Simulation summary

We ran r2SCAN (VASP, relaxed) on the P-for-Ge substitution on the amorphous side of the Ti0.33(Si,Ge)0.67/Si0.5Ge0.5 junction (sample 3, site 6, local environment: 3 Ti, 1 Ge, 2 Si) and found that its E_seg relative to the bulk is -1.07 eV, its electron Schottky barrier shift Δφ_Bn is -0.0399 eV and its V_doped − V_undoped is -0.830 Å3.
When the Si/amorphous Ti0.50Si0.50 interface (sample 10) with Sb in place of Si at site 2 of layer 1 (neighboring atoms: 2 Ti and 2 Si) is calculated with a tunnelling model on r2SCAN (VASP, unrelaxed), the base-10 logarithm of the contact resistivity in Ω·cm² is -9.48.